Simulation summary

## SrGaB2O6 (No. 148), (0001) in-plane biaxial strain of +0.5%
DFT-r2SCAN results
remark: without LO-TO splitting
top optical phonon: 1230 cm⁻¹

## Ba2Lu2Ag2SeS5 (No. 8)
DFT-r2SCAN results
mean electron mass: 0.45 electron masses

## P (P2/m)
r2SCAN+D3(BJ) results
lattice constant a: 4.485 Å
lattice constant b: 3.288 Å
lattice constant c: 5.565 Å
density: 2.583 g/cm³
mean distance to the nearest neighbour: 2.208 Å
β of the conventional cell: 103.9 °
experimental value: P (white (alpha, phosphorus I), cubic, I-43m): density = 1.8232 g/cm³ (single crystal, given as specific gravity)

## Al4PAs3 (No. 160)
MS-PBEl results
mean electron mass: 0.33 electron masses

## In4BiSb2Se (No. 121), (100) in-plane biaxial strain of +2%
DFT-HSE06 results
density of states within about 0.2 eV of the Fermi level: 0.235 states/eV per atom
energy relative to the unstrained cell: 3.756 meV/atom
mean in-plane stress, positive in tension: 0.837 GPa

## KRb2F3 (No. 139)
DFT-PBEsol results
calculated smallest direct gap: 3.401 eV

## B7P2Bi3Sb2 (No. 160), 5 GPa
SevenNet-l3i5 (machine-learned potential) results
volume: 16.5 Å³ per atom

## Pt3Zn (I4/mmm)
DFT-r2SCAN results
remark: doubtful
Drude plasma energy (along c): 4.457 eV